formula, case, method, shortest center-to-ligand Mg-C distance [Å], longest center-to-ligand Mg–C distance [Å], r(Mg-N) [Å], angle subtended at Mg by the cyclopentadienyl ring centre and the N atom [degrees]
gaseous MgCp(NCO)⁺, "doublet, cation of: (cyclopentadienyl)(isocyanato)magnesium", ωB97X-D3(BJ), 2.416, 2.446, 1.828, 178